compound, space group, theory, ε2^inter(0.5 eV), ε2^inter(0.75 eV), ε2^inter(1 eV), ε2^inter(1.25 eV), ε2^inter(1.5 eV), ε2^inter(2 eV)
Ir3La2RuSb4, P-4m2, r²SCAN, 30, 26, 21, 20, 20, 18